DFT results

transition-state theory on optB88-vdW//r²SCAN+rVV10 gives the reaction Mo(PhEt)2 → C16H19Mo* + H* (by C-H scission, on the surface's metal atoms; Mo(PhEt)2 = bis(ethylbenzene)molybdenum) at a full inhibitor layer of pyridine (bound by pyridine → C5H4N* + ½ H2; 4.5 per nm²), less one molecule per cell, on bare TiN(100) (1.78 nm² cell, gas at 10 Pa) (remark: not checked against measurements; a structure isn't fully relaxed; an unconfirmed saddle; with estimated vibrations) a lg of the reactive collision probability at the surface at 250 °C of -17.5.

transition-state theory on optB88-vdW//r²SCAN+rVV10 gives the reaction [C4H9S]* + TaCl5 → Cl* + [C4H9S]TaCl4* at a full inhibitor layer of butanethiol (bound by BuSH → C4H9S* + ½ H2; 5.9 per nm²), less one molecule per cell, on clean (110) surface of molybdenum (1.54 nm² periodic slab, gas held at 10 Pa) (remark: not checked against measurements; from a constrained structure, not a true saddle; the top may be a constrained point on the way into the layer; with estimated vibrations) a lg of the reactive collision probability at the surface at 400 °C of -9.9.